Computed values

| compound | space group | method | result |
|---|---|---|---|
| Y2FeCu | Amm2 | r2SCAN+SOC | Fe orbital magnetic moment (spin quantization axis along c) 0.064 μB; m_orb(Fe) for M ∥ b 0.050 μB |
| monoclinic CuPdFe | No. 12 | r2SCAN+SOC | m_orb(Fe) for M ∥ b 0.059 μB; m_orb(Pd) for M ∥ b 0.025 μB; m_orb(Fe) for M ∥ [1 0 0.47] 0.062 μB; m_orb(Pd) for M ∥ [1 0 0.47] 0.024 μB |
| orthorhombic CoMnP | No. 62 | r2SCAN+SOC | m_orb(Mn) for M ∥ b 0.016 μB; local orbital moment on Mn for spin quantisation along the a axis 0.017 μB |
| monoclinic Cr2TlSe4 | No. 10 | r2SCAN+SOC | m_orb(Tl) for M ∥ b 0.004 μB; m_orb(Tl) for M ∥ [1 0 0.09] 0.004 μB |
| tetragonal Co2LaAs2 | No. 129 | r2SCAN+SOC | La orbital magnetic moment (spin quantization axis along c) -0.004 μB; local orbital moment on La for spin quantisation along the a axis -0.007 μB |
| triclinic C20H20Cl2MnN4O2 | No. 2 | r2SCAN+SOC | m_orb(Mn) for M ∥ [0.80 −0.52 1] 0.003 μB; m_orb(Mn) for M ∥ [−0.68 1 0.59] 0.003 μB |
| Fe2Ni3 | C2/m | r2SCAN+SOC | m_orb(Fe) for M ∥ [1 0 0.30] 0.065 μB; m_orb(Fe) for M ∥ b 0.055 μB |
| tetragonal Ga3Ir4Fe | No. 123 | r2SCAN+SOC | Fe orbital magnetic moment (spin quantization axis along c) -0.004 μB; Ir orbital magnetic moment (spin quantization axis along c) 0.039 μB; μ_orb of Fe (spins ∥ [110]) 0.067 μB; μ_orb of Ir (spins ∥ [110]) 0.028 μB |